Q: What does r²SCAN+U give for monoclinic Tl3MoBr5 in C2/m?
A: The ΔE_f is -0.87 eV/atom.

Task: estimate the HSE06 result for tetragonal CsRbH2 in P4/mmm.
Answer: theoretical E_g^dir 3.05 eV

Q: What does PBE give for tetragonal Zr2Ni2GaSb in P-4m2?
A: The ΔE_f is -0.70 eV/atom.

Task: estimate the r2SCAN result for rhombohedral CsRbFe4O8 in R3.
Answer: largest site-resolved magnetic moment 3.71 μ_B, magnetic polarization J 0.10 T, magnitude of the spin polarization at the Fermi level 100 % and energy change from FM to the most stable non-FM ordering -247 meV per magnetic atom

Q: What does r2SCAN give for cubic CsNbN2 in Fd-3m?
A: The theoretical E_g^dir is 2.01 eV.

Q: What does HSEsol give for monoclinic Li5GaSe4 in Pm?
A: The ΔE_f is -1.22 eV/atom.

Q: What does r2SCAN give for monoclinic Gd(OH)2Cl in P2_1/m?
A: The theoretical band gap is 4.65 eV.

Task: estimate the r2SCAN result for V5SiSb2 in I4/mcm.
Answer: ρ 6.94 g/cm^3, energy above the convex hull of competing phases 73 meV atom⁻¹, atomization energy per atom 4.45 eV/atom and DOS at the Fermi level 0.57 per eV per atom